According to r2SCAN+D3(BJ), Nb_W in SrWGaO₅ (C2/c, monoclinic) (1/4 substitution) has a DOS near E_F (about ±0.4 eV) of 0.277 states/eV per atom.

According to PBEsol+SOC, a (001) thin film of Sr₂Pd (thickness ≈ 10 Å, La substituted for the outermost Sr) has a WF of 2.6 eV.

According to PBEsol, the (110) Fr₂NaAlCl₆ surface (Fm3̄m, cubic) (10.9 Å thick film) has an ionisation energy of 6.5 eV.

According to PBEsol, the (110) surface of Fe4Pt4Ni (I4/mmm) (11.4 Å film) has a mean NN distance of 2.598 Å, a film thickness (nucleus to nucleus) of 9.529 Å and a minimum interatomic distance of 2.585 Å.